Calculated properties

Ti₃Ca₂BaO₉ (Cmmm); rigid-ion Morse (force field); bulk elastic modulus 172 GPa
Cd₂SSe (P4/mmm); DFT-LDA; bulk elastic modulus 81 GPa
InCu₂ScO₄ (P3̄m1); DFT (PBE); bulk elastic modulus 128 GPa
Ti7NiSi8 (Cm); MACE-MPA-0 (machine-learned potential); bulk elastic modulus 139 GPa